Computed values

crystal; symmetry; case; method; remark; result
pristine ruthenium (0001) substrate; -; "surface Ru atom (bonded to 9 Ru, and to F of the adsorbate; level with the adsorbate-free surface's top heavy atom; one of 3 alike) beside reacted SF4 (split into F3S (on Ru) and F (on Ru)), adsorbed at a surface density of 0.99 × 10¹⁴ per cm²"; r2SCAN on r2SCAN+rVV10 geometries; other products may be lower; "initial-state Bader charge of Ru (no core hole) 0.14 e; q_Bader(Ru) with the core hole (hole charge included) -0.14 e"
Ag3/H-Si(111), with one H on every top Si atom; -; unreacted adsorbed state; rev-vdW-DF2; "the same calculation in r2SCAN+rVV10 missed its lab check; the flat form isn't level"; energy of the heaped or upright form less the flat-lying form -0.24 eV
monoclinic hafnium(IV) oxide; P2_1/c; copper atom occupying a hafnium lattice site, charge +1, spin 1, about C1 symmetry, nucleus: O with 2 Hf at 2.06 to 2.09 Å and 1 O at 2.30 Å, 2.71 Å from the atom with the most spin; HSE; "a lower, rearranged state exists; the ground state is unsure"; "¹⁷O hyperfine coupling (Axx + Ayy + Azz)/3 -23.2 MHz; oxygen-17 anisotropic hyperfine constant b, defined by A∥ = a + 2b -57.5 MHz; e²qQ/h for ¹⁷O -12.4 MHz; asymmetry of the EFG tensor 0.30; N↑ − N↓ in the atom's Voronoi cell 0.744 electrons; local s-channel spin population (PAW-sphere projection) 0.011 electrons"
low-cristobalite SiO2(101) carrying 4.9 single silanol (≡Si–OH) sites per nm²; -; "etch step (*O)3ZrF + HCl(g) → (*O)2ZrClF···*OH (HCl adding across the Zr-O back bond; Zr in place of the reacting Si atom), simulation cell of 1.63 nm²"; r2SCAN+rVV10; -; "length of the newly formed Zr–Cl bond in the product 2.47 Å; length of the newly formed O–H bond in the product 0.98 Å"
a-InGaZnO4 at a low density of 5.24 g/cm³; -; "O atom (neighbours Zn at 1.92 Å (which has 3 O), In at 2.12 Å (5 O), In at 2.22 Å (5 O), In at 2.33 Å (6 O); 2.38 Å from the defect) at an O vacancy holding two H (charge +1; as two H on metals; the missing O was bonded to 2 In and 2 Zn; nearest metals In at 2.0 Å, In at 2.2 Å, Zn at 2.2 Å, Zn at 2.3 Å and Ga at 3.4 Å)"; LAK on r2SCAN geometries; "a learned potential made the glass; this form is never the stable one in HSE06"; "l = 0 component of the spin population in the atom's PAW augmentation sphere 0.005 electrons; atomic p spin population (PAW sphere) 0.124 electrons"
NH2/NH-terminated β-Si3N4(0001) (6.0 and 6.0 nm⁻², respectively); -; "reaction N-SiH2I* + NH2 → N-SiHI* + NH3 (hydrogen abstraction by a radical; following N-H* + SiH2I2 → N-SiH2I* + HI; the grafted Si is bonded to one NH of the surface), in-plane supercell area of 1.50 nm²"; HSE06-D3(BJ)//r2SCAN+rVV10 with a CCSD(T) cluster correction; not checked against measurements; "E_act (adsorbed reactants → TS) 0.23 eV; relative energy of the TS (separated reactants = 0) 0.02 eV; reverse activation energy relative to the adsorbed products 1.19 eV; overall energy barrier including desorption (largest rise from any state to a subsequent one) 0.29 eV"
zinc-blende Si0.5Ge0.5; -; defect pair of a missing germanium atom and a missing silicon atom, ordered alloy, ground-state structure in each charge state; HSEsol; "the spin is unsure; not checked against measurements"; "lowest eigenvalue of the elastic dipole tensor in charge state -1, with the Fermi level at the VBM (positive for lattice expansion) -40.5 eV; intermediate principal value of the force dipole tensor (elastic dipole, positive for dilation of the crystal) in the -1 charge state, EF at the valence band top -13.5 eV; largest elastic dipole eigenvalue at charge -1, Fermi energy at the valence-band maximum (positive if the lattice expands) -7.4 eV"
oxygen vacancy (V_O) close to the interface between amorphous HfO2 and amorphous In2O3; -; 0.6 Å into the amorphous In2O3 from interface 1, total charge 0, reaction: the O vacancy + H2 → 2 H on its cations; r2SCAN+rVV10; "one path at one site in one model; not checked against measurements"; "relative energy of the initial state (zero: separated neutral site and H2 gas molecule) 0.49 eV; apparent reaction barrier measured from the isolated neutral site and gaseous H2 1.61 eV; final-state energy relative to the isolated neutral site and gas-phase H2 0.60 eV"
wurtzite AlN with Gd on 33.3% of the cation sites; -; (0001) film at +1% biaxial strain, one quasi-random Al32Gd16N48 cell, lowest unconstrained path found for polarization reversal in 48 formula units; r2SCAN+rVV10; not checked against measurements; polarisation switching barrier 29.0 meV per formula unit
AlSb (aluminium antimonide); F-43m; tin atom occupying an antimony lattice site, defects of charge -1 at 1 × 10²⁰ cm⁻³, no scattering by free electrons or holes; PBEsol (partly with r2SCAN force constants) + T-matrix and Boltzmann transport; "the same calculation in r2SCAN missed its lab check on dopants that give free carriers; the defect's scattering is probably a little low; the change in the bonds probably reaches beyond the atoms calculated"; "suppression of the phonon thermal conductivity at room temperature 11 %; Δ(1/κ) at room temperature 3.1 m K/kW"
free-standing (100) slab of monoclinic (P21/c) ZrO2 with 6 cation layers; -; 1 NH3(ads) per side per cell, cell area 28 Å²; r2SCAN+rVV10; not checked against measurements; "surface energy σ (mean of both faces, relative to the crystal and free NH3 at 0 K) 1.02 J m-2; E − E_ref (ref.: bulk monoclinic P21/c with isolated NH3 at 0 K) 293.6 meV per cation; integral adsorption energy per NH3, starting from the uncovered film (negative for exothermic uptake) -1.610 eV"
amorphous Al2O3 with 7.2 OH per nm²; -; "reaction iPrOH → OiPr* + H* (by O-H scission; iPrOH = isopropanol), 1.11 nm² cell"; HSE06-D3(BJ)//r2SCAN+rVV10; "not checked against measurements; one patch of a glass that a learned potential made; the product is barely a minimum; the slab has a lower form"; energy of the adsorbed products relative to the separated reactants -0.62 eV
Si DB with Si_2O backbonding near the interface of HfO2/SiO2/Si(001); -; 0.5 Å into the Si from interface 4, the lower (001) face of Si against SiO2, total charge 0, reaction: Si-H + H′2 → Si-H′ + HH′; r²SCAN; "one path at one site in one model; the reactants have a lower arrangement; only H's modes are counted; the same calculation in HSE06 missed its lab check"; "ZPE correction to the forward barrier (H) -0.054 eV; zero-point vibrational energy (ZPVE) correction to the forward barrier height, deuterium case -0.038 eV; zero-point contribution to the barrier of the back reaction with hydrogen -0.028 eV; change in reverse barrier height due to zero-point energy, D case -0.020 eV; change in reaction energy due to zero-point energy, for hydrogen -0.025 eV; ZPE correction to ΔE_rxn with D in place of H -0.018 eV"
the gas-phase reaction FeCp2 + NH3 → FeCp(NH2) + CpH; -; -; ωB97M(2)//PBE0-D3(BJ); "not checked against measurements; the saddle lies below the separated products; far from the other functionals; the products need a change of spin; the barrier from the reactants' complex may be much higher"; ΔH^‡ at 298 K for one step, referenced to isolated reactants 339.1 kJ/mol
clean (110) surface of molybdenum; -; inhibitor layer of butanoic acid (bound by nPrCOOH → C4H7O* + O* + ½ H2), A = 1.54 nm² per cell; r2SCAN+rVV10; "this method missed its lab check on layers' densities and losses; the first product reacted further"; reaction energy per newly adsorbed molecule as the surface density rises from 3.9 to 4.6 molecules/nm² -1.97 eV
transition state for diffusion of C into the stepped Ir(211) surface; -; C areal density 1.4 nm⁻², path endpoints: lowest-energy sites on the surface and up to 2.15 Å below it; rev-vdW-DF2; -; "maximum displacement of the host atoms 0.95 Å; E_strain(host) 1.82 eV"
adsorbed Si2H6 on hydroxylated anatase-TiO2(001), 4.7 terminal OH/nm²; -; associative (non-dissociative) adsorption at 0.78 nm⁻²; r2SCAN+rVV10; "the real surface's reconstruction is left out; at best metastable, as a reacted form is lower in r2SCAN+rVV10"; VL shift upon adsorption -0.05 eV
the 180° domain wall on (21-30) in wurtzite AlN; -; an IDB* with a kink every 2½ cells, whose step moves those kinks, at -1% biaxial strain across the polar axis; r2SCAN+rVV10; "not checked against measurements; small changes of the gap are unreliable"; "calculated electronic band gap (of a single domain, on the supercell's k-mesh) 5.11 eV; calculated electronic band gap (with the walls, on the supercell's k-mesh) 4.98 eV; upward shift of the valence band top from its single-domain position 0.11 eV; conduction band offset relative to a single domain -0.02 eV"
gas-phase dissociative ionization e⁻ + Ti(OMe) → Ti + OCH3⁺ (rearranged) + 2 e⁻; -; -; r2SCAN-D4//ωB97X-D3(BJ); "not checked against measurements; a ground state's spin is unsure"; thermochemical threshold Eth(0 K) 11.97 eV
amorphous Ga2O3; -; "Ga atom (neighbours O at 1.80, 1.87, 1.89 and 1.90 Å; nearest metal Ga at 2.94 Å; 2.37 Å from the defect) at interstitial H (charge +1; as a hydroxyl; nearest metals Ga at 2.4 Å, Ga at 2.6 Å, Ga at 2.6 Å, Ga at 3.1 Å and Ga at 3.4 Å)"; HSE06 on r2SCAN geometries; "such values missed their lab check; a learned potential made the glass; includes a lasting rearrangement of the glass"; "nuclear quadrupole coupling constant C_Q of ⁷¹Ga -24.5 MHz; asymmetry ηQ of the quadrupole coupling tensor 0.29"